Simulation summary

## hexagonal NTa (#187), silicon diffusing by the vacancy mechanism, substitutional on the N site, paired with V_N
PBEsol on r2SCAN geometries results
remark: not checked against measurements; may not be converged with the cell's size
solute–vacancy binding enthalpy at 0 K (positive when the pair is bound): 0.49 eV

## a-HfO₂ with a surface OH coverage of 6.7 per nm², reaction C5H7O2* + H2 → Hacac + H* at a full inhibitor layer of acetylacetone (enol) (bound by Hacac + OH* → C5H7O2* + H2O; 3.3 per nm²), 1.19 nm² of surface per supercell
rev-vdW-DF2//r2SCAN+rVV10 results
remark: r2SCAN+rVV10 missed its lab check on layers' densities and losses; one patch of a glass that a learned potential made
ΔE, separated reactants → separated products: 2.20 eV